Simulation summary

## MoI* dissociation to Mo* and I* on the Si-terminated Mo$_{5}$Si$_{3}$(110) surface
optB88-vdW//rev-vdW-DF2 results
remark: this method puts whole depositions too far uphill
Δ$_{r}$E for separately adsorbed species: 0.58 eV

## amorphous Si2N2O with 1.7 NH2, 3.4 OH and 3.4 NH per nm², etch step (*N)(*O)2Si(NH2) + HF(g) + NH3(g) → (*N)(*O)SiF(NH2) + *OH + NH3(g) (HF breaking the Si-O back bond, with NH3 as the proton's relay), at the Si that starts bonded to O at 1.63, O at 1.64, N at 1.71 and N at 1.72 Å, whose 1.63 Å bond breaks, 1.18 nm² cell
HSE06-D3(BJ)//r2SCAN+rVV10 results
remark: not checked against measurements; one patch of a glass that a learned potential made; one site of one small amorphous model; the surface is metastable, as it has a lower form
ΔE on going from isolated reactants to isolated products at the preferred site among those tested: -0.61 eV

## Al(CH$_{3}$)Cl(ads) → Al(CH$_{3}$)(ads) + Cl(ads) on Al/Cu-terminated η2-CuAl(001) in the b < c < a axis setting
optB88-vdW//rev-vdW-DF2 results
remark: this method puts whole depositions too far uphill
Δ$_{r}$E for separately adsorbed species: 0.06 eV

## diamond(100)-2×1 with two H per surface dimer, one on each atom, etch step F2(g) → 2 F (near the surface, with no covalent bond to it), with none of the surface's bonds parted, where those two aren't free atoms, but lie 2.0 Å apart as the molecule's anion (the first reaction of F2 near the C-C back bond of (*C)2(*CH)CH), 1.01 nm² surface cell
HSE06-D3(BJ)//r2SCAN+rVV10 results
remark: not checked against measurements; its electronic state is in doubt; the gas has taken charge in one state, which semilocal DFT tends to put too low
reaction energy ΔE$_{r}$ from the isolated reactants to the product: 0.11 eV

## the reaction SiH3Cl* → SiH3* + Cl* on Ni-terminated δ-Ni2Si(100) (axes b < a < c) precovered with 2.9 PF3 per nm², 1.05 nm² cell
optB88-vdW//rev-vdW-DF2 results
remark: not checked against measurements; an adsorbed state may be short-lived; it may split as it lands; the layer rearranges into a higher form than its reference, and a lower one may exist
Δ$_{r}$E for separately adsorbed species: -0.33 eV

## reaction Ni(Cp)* → Ni* + (Cp)* on Al-terminated Ni2Al3(10-11)
r2SCAN+rVV10//rev-vdW-DF2 results
remark: this method puts whole depositions too far uphill
Δ$_{r}$E for separately adsorbed species: 1.11 eV

## the reaction Mo(CH2CHCH2)Cp(CO)2* → Mo(cyclo[CCHCHCHCH])(CH2CHCH2)(CO)2* + H* on Mo(111)
rev-vdW-DF2 results
remark: this method puts whole depositions too far uphill
Δ$_{r}$E for separately adsorbed species: -0.08 eV

## reaction Ir(cyclo[CCHCHCHCH])* → Ir* + cyclo[CCHCHCHCH]* on Al/Ir-terminated IrAl(110) precovered with 4.9 AlCl per nm², surface cell area 1.02 nm²
optB88-vdW//rev-vdW-DF2 results
remark: this method puts whole depositions too far uphill; the layer rearranges into a higher form than its reference, and a lower one may exist; an adsorbed state may be short-lived
Δ$_{r}$E for separately adsorbed species: 0.84 eV

## reaction Hf(CH3O)(MeCp)2(CH3)* + H* → Hf(CH3O)(MeCp)(CH3)* + MeCpH* on Hf/N-terminated HfN(100), MeCpH: 1-methylcyclopentadiene
optB88-vdW//rev-vdW-DF2 results
remark: this method puts whole depositions too far uphill
Δ$_{r}$E for separately adsorbed species: -0.26 eV

## decomposition SiI$_{2}$N(CH$_{3}$)$_{2}$* → N(CH$_{3}$)$_{2}$* + SiI$_{2}$* on MoSi$_{2}$(110) (tetragonal, Mo/Si-terminated)
RPBE//rev-vdW-DF2 results
remark: not checked against measurements; an adsorbate has partly split
Δ$_{r}$E for separately adsorbed species: 0.69 eV

## rutile-phase TiO$_{2}$(110) without adsorbates, reaction H2 → H* + H* (dissociative adsorption), 1.15 nm² surface cell
RPBE//r2SCAN+rVV10 results
remark: not checked against measurements; a product with both H on O may be much lower; sensitive to the slab's thickness
overall reaction energy, from the separated reactants to the product: 0.74 eV

## organosilicate glass (SiCOH) with one methyl group to each Si (modelled as Si22C22O33H66), reaction Si-CH3 + H2S → Si-SH + CH4 of one molecule with one Si-CH3 bond, at one 1.85 Å bond picked for a low transition state, with the attacked Si bonded to 2 O and 2 C, and the leaving C to 3 H and 1 Si at angles of 111°, 111° and 113° to the bond
r2SCAN+rVV10 results
remark: this method missed its lab check on reaction energies; the glass is a bond-switching model
reaction energy E$_{rxn}$ (w.r.t. the isolated molecule and bare glass, by-product outgassed, negative if downhill): -0.71 eV